HgNaF4 (C2/m, #12)
functional: r2SCAN
magnetization M: 0.00 μB per atom